Crystal, Case, Functional, Remark, Result
amorphous InGaZnO4 generated with a cooling rate of 3 K/ps, "Ga atom (bonded to 4 O; 3.19 Å from the defect) at interstitial H (charge +1; as a hydroxyl; nearest metals Ga at 2.3 Å, Ga at 2.6 Å, In at 2.8 Å, In at 3.1 Å and In at 3.1 Å)", LAK on r2SCAN geometries, such values missed their lab check; a learned potential made the glass, nuclear quadrupole coupling constant C_Q of ⁷¹Ga -9.1 MHz
amorphous Ga2O3 (a-Ga2O3), "Ga atom (bonded to 4 O; 3.89 Å from the defect) at an O vacancy holding one H (charge -1; as H on metal; the missing O was bonded to 3 Ga; nearest metals Ga at 1.7 Å, Ga at 1.8 Å, Ga at 2.5 Å, Ga at 3.0 Å and Ga at 3.7 Å)", LAK on r2SCAN geometries, "such values missed their lab check; a learned potential made the glass; metals trap two of the electrons, and in HSE06 such forms are almost never as stable as charge +1", nuclear quadrupole coupling constant C_Q of ⁷¹Ga -20.8 MHz
amorphous 1:3:2 indium-gallium-zinc oxide, "Ga atom (bonded to 4 O; to 5 O without the defect; 2.33 Å from the defect) at an O vacancy holding one H (charge +1; as H on metal; the missing O was bonded to 3 Ga and 1 Zn; nearest metals Ga at 1.8 Å, Ga at 2.2 Å, Ga at 2.3 Å, Zn at 2.3 Å and Ga at 2.9 Å)", r²SCAN, such values missed their lab check; a learned potential made the glass, nuclear quadrupole coupling constant C_Q of ⁷¹Ga 11.0 MHz; η (EFG) 0.88